scheelite-type NaIO4 by r2SCAN -> net magnetization 0.00 Bohr magnetons per atom
L12 Fe3Ni (Pm-3m) by r2SCAN -> net magnetization 2.29 Bohr magnetons per atom
KBeBO3 (Cc) by r²SCAN+rVV10 -> net magnetization 0.00 Bohr magnetons per atom
MgTcAs (P4/nmm) by r2SCAN (remark: the magnetic order is undecided) -> net magnetization 0.08 Bohr magnetons per atom